Calculated properties

B20 RuSi(100) slab by the study of adsorption in HSE06+D4 (starting from r2SCAN's structures) => adsorption energy of hydrogen from HSE06 with the D4 dispersion correction -0.54 eV